Calculated properties

| Compound | Space group | Theory | Result |
|---|---|---|---|
| orthorhombic Ca2CoRhSn4 | Amm2 | r²SCAN | orbital-resolved DOS at EF for Ca 3d (eV⁻¹ per Ca atom) 0.26; orbital-resolved DOS at EF for Co 3d (eV⁻¹ per Co atom) 0.94; orbital-resolved DOS at EF for Rh 4d (eV⁻¹ per Rh atom) 0.35; orbital-resolved DOS at EF for Sn 5s (eV⁻¹ per Sn atom) 0.041; orbital-resolved DOS at EF for Sn 5p (eV⁻¹ per Sn atom) 0.28 |
| YAgAu4Al2 | R-3m | r²SCAN | orbital-resolved DOS at EF for Y 4d (eV⁻¹ per Y atom) 0.63; orbital-resolved DOS at EF for Ag 4d (eV⁻¹ per Ag atom) 0.049; orbital-resolved DOS at EF for Au 5d (eV⁻¹ per Au atom) 0.080; orbital-resolved DOS at EF for Al 3p (eV⁻¹ per Al atom) 0.44 |
| tetragonal Mn5Ga2Si | I4/mmm | r²SCAN | orbital-resolved DOS at EF for Mn 3d (eV⁻¹ per Mn atom) 0.54; orbital-resolved DOS at EF for Ga 4s (eV⁻¹ per Ga atom) 0.018; orbital-resolved DOS at EF for Ga 4p (eV⁻¹ per Ga atom) 0.13; orbital-resolved DOS at EF for Si 3p (eV⁻¹ per Si atom) 0.19 |
| Ti2Ta2NbC5 | R3m | r²SCAN | orbital-resolved DOS at EF for Ti 3d (eV⁻¹ per Ti atom) 0.32; orbital-resolved DOS at EF for Ta 5d (eV⁻¹ per Ta atom) 0.43; orbital-resolved DOS at EF for Nb 4d (eV⁻¹ per Nb atom) 0.54; orbital-resolved DOS at EF for C 2p (eV⁻¹ per C atom) 0.15 |
| orthorhombic Y2Fe2Rh2IrB4 | Fmmm | r²SCAN | orbital-resolved DOS at EF for Y 4d (eV⁻¹ per Y atom) 0.35; orbital-resolved DOS at EF for Fe 3d (eV⁻¹ per Fe atom) 0.85; orbital-resolved DOS at EF for Rh 4d (eV⁻¹ per Rh atom) 0.31; orbital-resolved DOS at EF for Ir 5d (eV⁻¹ per Ir atom) 0.25; orbital-resolved DOS at EF for B 2p (eV⁻¹ per B atom) 0.14 |
| Sc4Mg3Ag | P4/mmm | r²SCAN | orbital-resolved DOS at EF for Sc 3d (eV⁻¹ per Sc atom) 1.08; orbital-resolved DOS at EF for Ag 4d (eV⁻¹ per Ag atom) 0.065 |
| Ta2VPd9 | P4/mmm | r²SCAN | orbital-resolved DOS at EF for Ta 5d (eV⁻¹ per Ta atom) 0.61; orbital-resolved DOS at EF for V 3d (eV⁻¹ per V atom) 0.091; orbital-resolved DOS at EF for Pd 4d (eV⁻¹ per Pd atom) 0.068 |
| A-site-ordered perovskite BaLaCo2O6 | P4/mmm | r2SCAN+U | orbital-resolved DOS at EF for Ba 5d (eV⁻¹ per Ba atom) 0.002; orbital-resolved DOS at EF for La 5d (eV⁻¹ per La atom) 0.004; orbital-resolved DOS at EF for La 4f (eV⁻¹ per La atom) 0.003; orbital-resolved DOS at EF for Co 3d (eV⁻¹ per Co atom) 0.18; orbital-resolved DOS at EF for O 2p (eV⁻¹ per O atom) 0.19 |